Crystal  Space group  Method  Remark  Result
cubic TbHg (111) deposited on trigonal Se (10-10)  -  r2SCAN+rVV10  this method failed a lab check: work of separation  work of separation (WoS) 4.11 J/m^2
tetragonal RbAgO (110)/tetragonal BaS3 (100) heterostructure  -  r2SCAN+rVV10 with HSE06 band edges  -  valence-band offset (RbAgO minus BaS3) 1.36 eV; conduction-band offset (RbAgO minus BaS3) 1.79 eV
Ta2C (01−11)/Mg (0001) interface  -  r2SCAN+rVV10  -  interfacial cleavage energy 2.52 J/m^2; min(W_sep, 2γ_metal) 1.33 J/m^2; Young's contact angle 0 °; interfacial separation 2.21 Å
Ga0.5In0.5P/In0.125Al0.0625Ga0.8125As0.375P0.625 heterojunction, pseudomorphic on GaAs(001)  -  HSE06 + SOC  -  conduction-band offset (In0.125Al0.0625Ga0.8125As0.375P0.625 minus Ga0.5In0.5P) 0.0906 eV; valence-band offset (Ga0.5In0.5P minus In0.125Al0.0625Ga0.8125As0.375P0.625) -0.224 eV; theoretical band gap Eg of Ga0.5In0.5P 1.94 eV; theoretical band gap Eg of In0.125Al0.0625Ga0.8125As0.375P0.625 1.81 eV
tetragonal Ca4Sb2O (001) deposited on cubic SrO (100)  -  r2SCAN+rVV10  -  work of separation (WoS) 0.567 J/m^2; minimum interfacial distance 2.36 Å; dipole potential step across the interface 2.44 eV
Pnma SrTa2O6(100) on I-42d CuInS2(110), fit 2  -  r2SCAN+rVV10  -  work of separation (WoS) 0.888 J/m^2; minimum interfacial distance 2.15 Å; dipole potential step across the interface -1.70 eV
α-NaFeO2-type KBiS2 (10-14) deposited on cubic Ge (110)  -  r2SCAN+rVV10  -  work of separation (WoS) 0.666 J/m^2; minimum interfacial distance 2.32 Å; dipole potential step across the interface -0.934 eV
tetragonal Ag4SiO4 (111) deposited on rhombohedral CdCN2 (01-12)  -  r2SCAN+rVV10  -  work of separation (WoS) 0.795 J/m^2; minimum interfacial distance 2.12 Å; dipole potential step across the interface 0.169 eV
Cd0.5625Zn0.4375Se/Hg0.5Zn0.125Cd0.25Mg0.125S0.875Se0.125 heterojunction, pseudomorphic on InP(001)  -  HSE06 + SOC  -  conduction-band offset (Hg0.5Zn0.125Cd0.25Mg0.125S0.875Se0.125 minus Cd0.5625Zn0.4375Se) -0.544 eV; valence-band offset (Cd0.5625Zn0.4375Se minus Hg0.5Zn0.125Cd0.25Mg0.125S0.875Se0.125) 0.188 eV; theoretical band gap Eg of Cd0.5625Zn0.4375Se 1.68 eV; theoretical band gap Eg of Hg0.5Zn0.125Cd0.25Mg0.125S0.875Se0.125 1.33 eV
TiO2 (100) (P42/mnm)/monoclinic MgWO4 (010) heterostructure  -  r2SCAN+rVV10 with HSE06 band edges  -  valence-band offset (TiO2 minus MgWO4) 0.240 eV; conduction-band offset (TiO2 minus MgWO4) -1.20 eV
R-3m KDyS2(10-11) on P63/mmc MoTe2(0001), fit 2  -  r2SCAN+rVV10 with HSE06 band edges  4f levels left out  valence-band offset (KDyS2 minus MoTe2) -0.747 eV; conduction-band offset (KDyS2 minus MoTe2) 1.21 eV
tetragonal Pt2Si (112) deposited on tetragonal AlInP2 (112) [zincblende (110)]  -  r2SCAN+rVV10  -  minimum interfacial distance 2.34 Å; dipole potential step across the interface 0.691 eV
cubic CaS (100) covered by face-centered cubic Al (100)  -  r2SCAN+rVV10 with HSE06 band edges  this method failed a lab check: a barrier's change between two metals on one substrate  electron injection barrier 0.699 eV; hole injection barrier 2.70 eV
A15 Cr3Si (100) deposited on tetragonal AlInAs2 (100) [zincblende (110)]  -  r2SCAN+rVV10  this method failed a lab check: work of separation  work of separation (WoS) 2.39 J/m^2
hexagonal SrP (10-10) deposited on cubic CaSe (100)  -  r2SCAN+rVV10  -  work of separation (WoS) 0.804 J/m^2; minimum interfacial distance 2.95 Å; dipole potential step across the interface -0.294 eV
Ho0.6Si0.4O1.7 in contact with 4H-SiC  -  r2SCAN with hybrid band edges  a learned potential made the glass; this method failed a lab check: barrier for electrons; 4f levels left out  conduction-band offset (Ho0.6Si0.4O1.7 minus 4H-SiC) 1.22 eV
trigonal SrZn2As2 (0001) covered by face-centered cubic Au (111), fit 2  -  r2SCAN+rVV10 with HSE06 band edges  this method failed a lab check: a barrier's change between two metals on one substrate  electron injection barrier 0.835 eV; hole injection barrier 0.253 eV
Pmmn CuTe(001) on F-43m InP(110)  -  r2SCAN+rVV10 with HSE06 band edges  this method failed a lab check: a barrier's change between two metals on one substrate  electron injection barrier 0.488 eV; hole injection barrier 0.894 eV
hexagonal WN (0001) deposited on tetragonal MgF2 (100)  -  r2SCAN+rVV10  this method failed a lab check: work of separation  work of separation (WoS) 0.723 J/m^2
Sb (0001)/monolayer GaS junction  -  r2SCAN+rVV10  -  unrelaxed work of adhesion 0.201 J/m^2; interfacial spacing 3.58 Å; contact work function 4.21 eV; change in E_vac after adding the 2D layer -0.0787 eV
monoclinic Cu2SnS3 (010) covered by tetragonal FePt (100)  -  r2SCAN+rVV10 with HSE06 band edges  this method failed a lab check: a barrier's change between two metals on one substrate  electron injection barrier -0.0501 eV; hole injection barrier 0.653 eV
NaCl-type KI (100)/cubic Rb2SnCl6 (100) heterostructure  -  r2SCAN+rVV10 with HSE06 band edges  -  valence-band offset (KI minus Rb2SnCl6) 1.10 eV; conduction-band offset (KI minus Rb2SnCl6) 2.04 eV
intermetallic Nb2V  No. 139  r2SCAN+rVV10  -  adhesion energy per unit area on MgO(001) at the r²SCAN+rVV10 level 0.78 J/m^2; r2SCAN+rVV10 interface energy with MgO(001) 3.10 J/m^2; wetting ratio with the (001) surface of MgO calculated using r2SCAN with rVV10 nonlocal correlation 0.15
Pnma Ca2Sn(001) on P21/c TaON(100)  -  r2SCAN+rVV10 with HSE06 band edges  -  valence-band offset (Ca2Sn minus TaON) 2.84 eV; conduction-band offset (Ca2Sn minus TaON) 0.138 eV